| Formula | Symmetry | Method | Density [g/cm³] | Cohesive energy [eV/atom] |
|---|---|---|---|---|
| ScIrS₃ | P2/c | r2SCAN+rVV10 | 6.28 | 5.44 |